Computed values

Calculations on iridium (Ir) (Fm-3m, cubic) (pulled along [100] under a steady isostatic pressure of 8 GPa, otherwise free to deform, stress and strain zeroed after pressurization) with r2SCAN meta-GGA (remark: past the first instability in r2SCAN) yield a transverse strain (along [010], at 27.5% tensile strain) of -5.6 %, a transverse strain (along [010], at 30% tensile strain) of -6.0 % and a transverse strain (along [010], at 32.5% tensile strain) of -6.4 %.
With transition-state theory on RPBE, we obtain for an individual Fe adatom on the (100) face of iron (remark: the same calculation in r2SCAN+rVV10 missed its lab check on barriers; the search for paths was incomplete; a saddle lies slightly off the traced path; the prefactor is assumed, and may be tenfold off) a rate per path of exchange with a surface atom (25 °C) of 4.6e-09 s⁻¹, a rate per path of exchange with a surface atom (100 °C) of 0.00010 s⁻¹, a rate per path of exchange with a surface atom (250 °C) of 9.9 s⁻¹ and a rate per path of exchange with a surface atom (400 °C) of 6100 s⁻¹.
Calculations on the gas-phase ion-pair formation e⁻ + ZnEt(NCO) → ZnEt⁺ + NCO⁻ + e⁻ with PBE0-D3(BJ)//ωB97X-D3(BJ) (remark: not checked against measurements) yield a thermochemical threshold energy at 0 K of 8.04 eV.
Calculations on the reaction SiI3OCH3* → CH3O* + SiI3* on Si-terminated NbSi2(10-12) with harmonic transition-state theory on optB88-vdW//rev-vdW-DF2 (remark: the same calculation in rev-vdW-DF2 missed its lab check on barriers; the path may rise further; a lower path, on which other bonds change too, may exist; only an estimate, as no saddle converged; further bonds break past the saddle) yield a log10 of the forward rate constant in s⁻¹ (200 °C) of 10.1, a log10 of the forward rate constant in s⁻¹ (300 °C) of 10.6, a log10 of the forward rate constant in s⁻¹ (400 °C) of 11.0, a log10 of the backward rate constant in s⁻¹ (300 °C, per site at unit coverages) of -0.2 and a log10 of the reaction probability per collision from the gas (300 °C) of -0.4.